Calculated properties

- ZrO2 (Pca21), (100) surface, 10.6 Å film: DFT-PBE surface energy γ 1.09 J/m²; vs experimental value: ZrO2 (amorphous): mean surface energy 0.7 J/m² (surface enthalpy, derived from calorimetric data)
- trigonal MgHgZnTe3 (No. 156), (11-20) facet, t_film = 11.2 Å: DFT-PBEsol valence band maximum below the vacuum level 5.22 eV